Formula, Symmetry, Case, Functional, Result
AgHg2GaS4, "I-42m, #121", "Cu substituting for Ag (Cu_Ag), site fraction 1/4", DFT (r2SCAN), "lattice constant a 5.764 Å; c lattice constant 11.25 Å; doped-site bond distance d_avg, averaged over the 4 nearest neighbours 2.370 Å; atomic volume change ΔΩ/Ω0 -1.743 %"
CaPd4In2Sn, "R-3m, #166", "Ge substituting for Sn (Ge_Sn), 25% Ge substitution", DFT (r2SCAN), "lattice constant a 4.695 Å; c lattice constant 23.06 Å; doped-site bond distance d_avg, averaged over the 8 nearest neighbours 2.665 Å; atomic volume change ΔΩ/Ω0 -0.566 %"
HfIrCoGa, "F-43m, #216", -, DFT (PBEsol), lattice constant a 6.140 Å; volumetric mass density 14.33 g/cm3; mean nearest-neighbor separation 2.659 Å; average nearest-neighbor distance around Ir (CN = 8) 2.659 Å
Au3GaAl2, "P21/m, #11", -, DFT (r2SCAN), lattice constant a 6.276 Å; b 3.466 Å; c lattice constant 9.681 Å